hybrid DFT (HSE06) gives NbTiN in #157 a density of states within about 0.2 eV of the Fermi level of 0.251 states/eV per atom. hybrid DFT (HSE06) predicts that Pd3PtPb4 in #6 (lattice parameters set to Pd3PtSn4 values) has a density of states within about 0.2 eV of the Fermi level of 0.253 states/eV per atom. DFT-LDA predicts that Cd3SnTe4 in #166 has a density of states within about 0.2 eV of the Fermi level of 0.192 states/eV per atom. DFT (r2SCAN) gives HfPt5Al in #123 a density of states within about 0.2 eV of the Fermi level of 0.300 states/eV per atom. r2SCAN+SOC gives τ-manganese aluminum a density of states within about 0.2 eV of the Fermi level of 0.510 states/eV per atom, a largest spin moment on one atom of 2.842 μB and a largest orbital moment on one atom, in size of 0.013 μB. In the lab, MnAl (τ, P4/mmm) shows an ordered moment of 1.94 μB (for Mn). SCAN+rVV10 gives tantalum trialuminide (TaAl3) in #221 a density of states within about 0.2 eV of the Fermi level of 0.494 states/eV per atom and a mean Fermi velocity of 5.972 10⁵ m/s. hybrid DFT (HSE06) predicts that ordered Mo0.375W0.625 in #25 (lattice parameters set to Nb3W5 values) has a density of states within about 0.2 eV of the Fermi level of 0.300 states/eV per atom. r2SCAN+SOC predicts that LuCoPO in P4/nmm (+1.5% biaxial strain in the (001) plane) has a density of states within about 0.2 eV of the Fermi level of 0.212 states/eV per atom, a largest spin moment on one atom of 0.573 μB and a largest orbital moment on one atom, in size of 0.011 μB. MS-B86bl gives MnCu5 in #65 a density of states within about 0.2 eV of the Fermi level of 0.375 states/eV per atom, a spin polarisation near the Fermi level of -17.20 % and a largest spin moment on one atom of 3.899 μB. DFT (PBEsol) predicts that RuRhInSn in #216 has a density of states within about 0.2 eV of the Fermi level of 0.547 states/eV per atom, a mean Fermi velocity of 3.606 10⁵ m/s, a shear modulus (Hill average) of 55.97 GPa, a Young's modulus (Hill average) of 152.3 GPa, an elastic constant C11 of 234.6 GPa and an elastic constant C12 of 155.7 GPa. N12-SX predicts that GaAuBi2 in R3m has a density of states within about 0.2 eV of the Fermi level of 0.423 states/eV per atom and a mean Fermi velocity of 6.953 10⁵ m/s. DFT (PBEsol) gives Ti3Si in #221 (remark: doubtful: the average over energy may be far from the value at the Fermi level itself, and can even change the other way) a density of states within about 0.2 eV of the Fermi level of 1.245 states/eV per atom.